crystal  functional  remark  Ec − EF at the interface [eV]  EF − Ev at the interface [eV]
YCo2 on 4H-SiC(000-1)  r2SCAN with HSE06 band edges  this method failed its lab check  1.53  1.60